Calculated properties

An O atom (bonded to 3 In; 3.75 Å from the defect) at interstitial H (charge -1; as a hydroxyl; nearest metals In at 2.5 Å, In at 2.6 Å, In at 2.6 Å, In at 2.7 Å and In at 3.0 Å) in In<sub>2</sub>O<sub>3</sub> in the amorphous phase was studied in r2SCAN meta-GGA (remark: not checked against measurements; a learned potential made the glass; it may ionize in a larger cell; metals trap two of the electrons, and in HSE06 such forms are almost never as stable as charge +1; includes a lasting rearrangement of the glass; without the cell's charged background, about 0.2 eV higher per unit of positive charge; with the core hole its sign may differ), where its initial-state O 1s binding energy relative to the average for oxygen in the defect-free film equals 0.01 eV and its defect-induced initial-state shift in the O 1s binding energy of the same atom equals 0.09 eV.